Calculated properties

Within ωB97X-D3(BJ), the product complex of the gas-phase ligand exchange Cu(iPr-amd) + TiCl4 → CuCl + Ti(iPr-amd)Cl3 (singlet; iPr-amd: N,N'-diisopropylacetamidinate) is found to have a separation of the titanium and nitrogen atoms between which the reaction forms a bond of 1.97 Å and a Mayer bond order of the Ti–N bond formed in the reaction of 1.52.
Within ωB97X-D3(BJ), the product complex of the gas-phase protolysis Ti(N(CH3)2)2Cl2 + CH3OH → Ti(N(CH3)2)(CH3O)Cl2 + HN(CH3)2 (calculated as a singlet) is found to have a r_Ti–N (bond cleaved in the reaction) of 2.33 Å, a Mayer bond index of the Ti-N bond that the reaction cleaves of 0.36, a r_H–O (bond cleaved in the reaction) of 2.86 Å, a Mayer bond index of the H-O bond that the reaction cleaves of 0.00, a separation of the titanium and oxygen atoms between which the reaction forms a bond of 1.78 Å and a Mayer bond order of the Ti–O bond formed in the reaction of 1.06.
Within ωB97X-D3(BJ), the gas-phase ligand exchange via proton transfer Ti(CH₃)Cl₃ + (CH₃)₂NNH₂ → Ti(CH₃N(CH₃)NH)Cl₃ + CH₄ is found to have a Ti-N distance (new bond, first product) of 1.83 Å, a BO_Mayer(Ti–N) of the new bond in product 1 of 1.42, a first product's Hirshfeld charge on titanium of 0.41 e, a newly formed H–C bond distance in product 2 of 1.10 Å and a Mayer bond order of the new H-C bond in the second product of 1.00.
Within ωB97X-D3(BJ), the product complex of the gas-phase protolysis Ti(N(CH3)2)2Cl2 + HI → Ti(N(CH3)2)Cl2I + HN(CH3)2 (calculated as a singlet) is found to have a r_Ti–N (bond cleaved in the reaction) of 2.35 Å, a Mayer bond index of the Ti-N bond that the reaction cleaves of 0.35, a r_H–I (bond cleaved in the reaction) of 3.04 Å, a Mayer bond index of the H-I bond that the reaction cleaves of 0.00, a separation of the titanium and iodine atoms between which the reaction forms a bond of 2.62 Å and a Mayer bond order of the Ti–I bond formed in the reaction of 1.01.
the gas-phase protolysis Ti(N(CH3)2)3Cp + HCOOH → Ti(N(CH3)2)2(HCOO)Cp + HN(CH3)2 was studied in ωB97X-D3(BJ), where its length of the reacting Ti–N bond in the first reactant equals 1.91 Å, its BO_Mayer(Ti–N) of the reacting bond in reactant 1 equals 1.00, its Ti Hirshfeld charge (first reactant) equals 0.44 e, its R_H–O (reacting bond in reactant 2) equals 0.97 Å and its H–O Mayer bond order in the second reactant (reacting bond) equals 0.95.
gaseous Ti(NHtBu)(OMe)3 (name: (tert-butylamido)trimethoxotitanium) was studied in ωB97X-D3(BJ), where its titanium–nitrogen distance equals 1.887 Å, its smallest titanium–oxygen internuclear separation (central atom to ligand) equals 1.793 Å, its center-to-ligand d<sub>max</sub>(Ti–O) equals 1.803 Å, its smallest ∠(N–Ti–O) equals 106 deg, its largest N–Ti–O bond angle equals 113 deg and its smallest O–Ti–O bond angle equals 106 deg.
the third transition state in the aqueous cleavage of the Ti-N bond of TiF3-NH2 (a cluster model of the oxidised surface of a nitride of Ti) by H2O2 (keeping its O-O bond) (3 further explicit waters, etchant at 1 mol/L, a path on which the metal first binds the new group; at this point: Ti-N breaks and H transfer) was studied in B3LYP-D4/C-PCM, where its Ti–N(leaving group) distance equals 3.010 Å and its magnitude of the imaginary vibrational frequency equals 129 cm⁻¹.